With r2SCAN, we obtain for heavily Si-doped GaAlAs2 (P-4m2) with 3.12% substitution on the Al sublattice (3.4×10²⁰ cm⁻³) (ordered alloy, neutral dopants in a periodic supercell, undoped r2SCAN lattice parameters, without SOC) (remark: not checked against measurements) a change in VBM energy due to doping, with the host atom cores as reference of -0.020 eV, an unfolded spectral weight of the valence band maximum of 99 %, a projection of the VBM state onto Si of 0.1 %, a change in CBM energy due to doping, with the host atom cores as reference of -0.036 eV, an unfolded weight at the conduction band edge Ec of 97 % and a Si character of the CBM of 0.8 %.